DFT results

Crystal & Symmetry & System & Functional & Remark & Result \\
\hline
Bi$_6$TeO$_{12}$(21$\bar{3}$4) slab & #148 & terminated by 2 O over 2 O and Bi$_6$TeO$_4$ & r2SCAN & - & surface energy 0.65 J/m2 \\
Bi$_2$ZnSr(103) slab & #139 & terminated by a half layer of Bi over Sr & r2SCAN+rVV10 & - & surface energy 0.59 J/m2 \\
NbInS$_2$(0001) slab & #187 & terminated by a half layer of In over S & r2SCAN & - & surface energy 0.24 J/m2 \\
B20 cobalt monosilicide & - & Ta at infinite dilution & r2SCAN & it replaces Si & heat of solution at saturation 1.72 eV; change of volume 8.4 Å³ per solute atom \\
Ga$_2$HgSe$_2$ & #166 & - & r2SCAN+rVV10 & - & nearest neighbours (Ga–Ga) 2.42 Å; nearest neighbours (Ga–Se) 2.45 Å; nearest neighbours (Hg–Hg) 3.74 Å \\
LiO$_8$(01$\bar{1}$2) slab & #166 & terminated by 2 O over 2 O and Li & r2SCAN+rVV10 & - & moment within spheres of topmost atoms (O) 0.55 μB \\
FeInAs₂O₈ (100) surface & I-4m2 & terminated by 2 O over FeInAs₂O₄ & r2SCAN+U & - & filled surface states above valence top 0.32 eV; tensile surface stress averaged over directions 2.0 N/m \\
Ga$_3$Mg$_9$Sr(001) slab & #12 & terminated by 2 Mg over 2 Mg and MgGa & r2SCAN & - & work function 3.59 eV \\